Calculated properties

Compound & Space group & System & Method & Remark & Result \\
\hline
HfSiO4 (hafnium(IV) silicate) & I4_1/amd, No. 141 & (Al_Si + Si_Hf) complex, charge -2, spin 1/2, about C1 symmetry, nucleus: Si with 3 O at 1.67 to 1.77 Å, part of the defect and with the most spin & PBEsol on HSE06 geometries & the isotropic part lacks core polarization & isotropic hyperfine interaction with the ²⁹Si nucleus -2277 MHz; anisotropic part b of the silicon-29 hyperfine interaction (where A∥ = a + 2b) -48.2 MHz \\
oxygen vacancy in amorphous indium–gallium–zinc oxide (In:Ga:Zn atomic ratio 1:3:6) & - & - & DD-PBE0 & a learned potential made the glass; not checked against measurements & standard deviation over sites of the lowest single-hop vacancy migration barrier, charge +2 0.27 eV \\
CH3O overlayer on CoSi2(110) with both Co and Si exposed & - & 1.21 nm² cell & rev-vdW-DF2 & - & work function at a coverage of 6.6 per nm² 2.59 eV; Bader net charge per adsorbed species (mean) at 6.6/nm² -0.85 e; work function at a coverage of 8.2 per nm² 2.36 eV; Bader net charge per adsorbed species (mean) at 8.2/nm² -0.84 e; work function at a coverage of 9.9 per nm² 3.07 eV; Bader net charge per adsorbed species (mean) at 9.9/nm² -0.78 e \\
bare Mo(110) & - & band of the rock of CH3 bonded to three Mo (mixed with the torsion of CH3 bonded to three Mo; the lower in wavenumber of 2 such; one mode per cell) at the reacting site after the step AlMe2(OiPr) → AlMe(OiPr)* + Me*, 1.1 nm² cell & DFT-PBEsol & such values missed their lab check in r2SCAN+rVV10; the product may have lower forms & vibrational frequency in the harmonic approximation 466 cm^-1 \\
Si-for-W substitution in amorphous Ru46W28N26 & - & mean over sites & DFT (r2SCAN) & a learned potential made the glass & Bader partial charge of silicon 1.70 e; V_Bader(Si) 8.2 Å^3; magnetic moment per Si atom 0 Bohr magnetons; separation of the silicon atom from its closest neighbor 1.79 angstrom \\
amorphous Ga-Zn oxide (Ga:Zn = 5:1) & - & O atom (bonded to 2 Ga and 1 Zn; 3.02 Å from the defect) at interstitial H (charge +1; as a hydroxyl; nearest metals Ga at 2.3 Å, Ga at 2.4 Å, Ga at 2.6 Å, Zn at 2.6 Å and Ga at 3.1 Å) & DFT (r2SCAN) & such values missed their lab check; a learned potential made the glass; the sign means little, as η is near 1 & ¹⁷O QCC (C_Q) 5.12 MHz; asymmetry ηQ of the quadrupole coupling tensor 0.92 \\
bare W(110) surface & - & C atom (bonded to 3 H and C; one of 2 alike) of intact adsorbed AlMe2(OiPr), coverage 0.88 per nm² & RPBE ΔSCF on r2SCAN+rVV10 geometries & not checked against measurements; at best metastable, as a reacted form is lower & core-level C 1s binding-energy shift (relative to C bonded to 3 H and C in gaseous AlMe2(OiPr), after adding the adsorbate-free surface's work function) -0.76 eV \\
cleavage of the Al–O bond by aqueous HF2⁻ in the Al(OH)F(H2O)-OAl(OH)2(H2O) cluster model of Al2O3 & - & 3 further explicit waters, etchant at 1 mol/L, a path on which the metal first binds the new group & ωB97M-V/C-PCM//B3LYP-D4 & this method missed its lab check; includes the metal's uptake of water; the metal may hold too few waters; forms with a further bridge, which can be much lower, were left out & free energy of the pre-reaction complex with respect to the isolated reactants at 25 °C -46.3 kJ/mol; relative Gibbs energy of TS1 (Al-F formation, 25 °C, separated reactants taken as zero) -13.8 kJ/mol \\
conversion of aqueous [Ge(H2O)4]²⁺ to [Ge(H2PO4)(H2O)3]⁺ by uptake of H2PO4⁻ and loss of H2O & - & ligand, in any protonation state: phosphate & PBE0-D3(BJ)/SMD//B3LYP-D4 with no outer waters & the same calculation in ωB97M-V/SMD missed its lab check; the method's mean absolute error on like measurements is 10.0 log units & decadic logarithm of the complexation constant at 25 °C 13.4 \\
the reaction Mo(NH3)I2* → MoI2* + NH3* on Mo/N-terminated β-Mo2N(001) & - & - & harmonic transition-state theory on RPBE//rev-vdW-DF2 & the barrier may be far too high, as the path may not begin at the reactant's lowest pose & log10 k_fwd (s⁻¹) at 200 °C 6.7; log10 k_fwd (s⁻¹) at 300 °C 7.9; log10 k_fwd (s⁻¹) at 400 °C 8.7 \\
oxygen interstitial (O_i) in a-In-Ga-Zn-O with In:Ga:Zn = 4:2:3 & - & mean over sites & hybrid DFT (HSE06) & a learned potential made the glass; not checked against measurements; it may sooner change its charge at some sites; a lower hop is often missed; the sites that gave a value needn't be typical & lowest single-hop barrier (charge -2, the spare oxide ion moves on) 0.64 eV \\
platinum diffusing through bulk rhodium & - & - & DFT (r2SCAN) & this method missed its lab check & Qd, including any defect formation 3.60 eV \\